Calculations on the Ca(Ga)–Fe(Ga) center in gallium mononitride (charge +1, spin 5/2, about Cs symmetry, nucleus: Ga with 4 N at 1.93 to 1.96 Å, 3.21 Å from the atom with the most spin, mean of 2 alike) with HSE06 (remark: the ground state is unsure; the isotropic part lacks core polarization) yield a ⁶⁹Ga principal hyperfine coupling constant (smallest in magnitude) of 6.49 MHz, a ⁶⁹Ga principal hyperfine coupling constant (second largest in magnitude) of 7.23 MHz and a ⁶⁹Ga principal hyperfine coupling constant (largest in magnitude) of 10.4 MHz.